crystal & space group & case & functional & remark & effective mass of electrons [m0] & experiment \\
\hline
In$_{7}$AlP$_{7}$As & Pm, #6 & +1.5% biaxial strain in (001), no Poisson relaxation & r²SCAN & - & 0.07 & - \\
SnGe2SiO8 & Cmmm & - & SCAN & - & 0.27 & - \\
LaYTaNbO8 & P2 & - & PBE & - & 2.25 & - \\
Ca$_{2}$Cl$_{3}$Br & P-6m2, #187 & - & PBEsol & - & 0.49 & - \\
ferroelectric LiNbO3 & R3c & -2% uniaxial strain along [1-100] & r²SCAN & doubtful & 1.41 & - \\
Ag$_{2}$FCl & P4/mmm, #123 & - & PBE+D3(BJ) & doubtful: the gap is so narrow that the bands may be inverted & 0.33 & - \\
BaSrHfSnO$_{6}$ & P4/nmm, #129 & - & PBE & - & 0.31 & - \\
cubic double perovskite Ba$_{2}$CaMoO$_{6}$ & - & biaxially strained by -1.5% in the (001) plane & SCAN & - & 0.89 & - \\
LaYAl$_{2}$O$_{6}$ & R32, #155 & [11-20] axis strained uniaxially by +3.6% & PBEsol & doubtful: two programs disagree under PBEsol & 1.24 & - \\
Zn3S2Se & P3m1 & +2.4% biaxial strain in the (11-20) plane, other dimensions held & PBE+D3(BJ) & - & 0.13 & - \\
MoSSe & P3m1, #156 & - & PBE+D3(BJ) & - & 0.64 & - \\
BaSr$_{2}$MgGe$_{2}$O$_{8}$ & P-3m1, #164 & -4.5% biaxial strain in (0001), no Poisson relaxation & PBE+D3(BJ) & - & 0.40 & - \\
PbCdSe$_{2}$ & R-3m, #166 & - & r²SCAN & - & 0.20 & - \\
Tl$_{3}$GeF$_{7}$ & P4/mbm, #127 & - & PBEsol & - & 0.50 & - \\
GePtF$_{6}$ & R-3m, #166 & - & PBE & - & 1.20 & - \\
Ba2SrTi3O9 & Pm & +1.2% biaxial strain in the (001) plane & PBEsol & - & 0.59 & - \\
Zr$_{2}$N$_{2}$O & P1, #1 & [001] axis strained uniaxially by -3% & PBE & doubtful & 0.93 & - \\
Cd$_{3}$Mg$_{3}$SSe$_{5}$ & P3m1, #156 & - & PBE & - & 0.14 & - \\
GaYN$_{2}$ & Pmc2$_{1}$, #26 & - & SCAN & - & 0.25 & - \\
WMoTe$_{4}$ & P-6m2, #187 & biaxially strained by +3% in the (0001) plane & rev-vdW-DF2 & - & 0.73 & - \\
Mg2Zn3S5 & R3m & -3% biaxial strain in the (0001) plane & PBE & - & 0.20 & - \\
CsCl-type CsAu & Pm-3m & - & PBE & - & 0.27 & - \\
BTO & C222$_{1}$, #20 & [001] axis strained uniaxially by +1.5% & WC & - & 0.87 & unstrained BaTiO3 (phase not stated): electron mass 10 m_e (smallest effective mass, slightly oxygen-deficient) \\
delafossite AgTaN$_{2}$ & - & biaxially strained by +0.5% in the (11-20) plane & PBE & doubtful & 0.34 & - \\